DFT results

MS2 run on PdRh2 in No. 139 finished: formation energy = 0.06 eV/atom
MACE-MPA-0 (machine-learned potential) run on Ru5Pt3 in No. 38 finished: wavenumber of the lowest-lying optical phonon at the Brillouin zone centre (negative if imaginary) = 70.23 1/cm